orthorhombic BaCdO₂ (Pnma), (001) face, 17.9 Å film
functional: optB88-vdW
IP: 5.15 eV

triclinic BaI₄ (P-1), (100) face, 5.7 Å film
functional: DFT-PBEsol
IP: 6.19 eV